{"formula": "substrate-free film of 6 cation layers cut parallel to (10-10) from a wurtzite-type GaN crystal (P63mc)", "case": "2×1 cell, bare, doped with 1 Sc for Ga per 33 Å² cell, dopants in the second cation layer", "xc": "r2SCAN+rVV10", "remark": "not checked against measurements", "solution energy (taking up rock-salt ScN and giving off wurtzite GaN) [eV per Sc]": 1.039, "vacuum-level offset of the doped film minus that of the undoped film (dopant-side face relative to the opposite face) [eV]": -0.22}